Crystal	Space group	Case	Functional	Remark	Formation energy [eV]
CdHgSeTe	R3m, #160	neutral antisite Hg on the Cd sublattice, 28-atom supercell, referenced to the pure elements	r²SCAN+rVV10	doubtful: it includes the strain energy of another functional's geometry	0.8
SiGe	P63mc, #186	neutral vacancy on the Si sublattice (site 2 of 3), Ge-rich case, periodic cell with 36 atoms	r²SCAN	doubtful	3.6
MgRh2Ni	I-4m2, #119	neutral antisite Mg on the Ni sublattice, 32-atom supercell, referenced to the pure elements	WC	doubtful: it includes the strain energy of another functional's geometry	-0.1
Pt4SSe4Te3	Pm, #6	neutral vacancy on the Pt sublattice (site 4 of 4), 24-atom supercell, referenced to the pure elements	MACE-MPA-0 (machine-learned potential)	doubtful: it includes the strain energy of another functional's geometry	2.3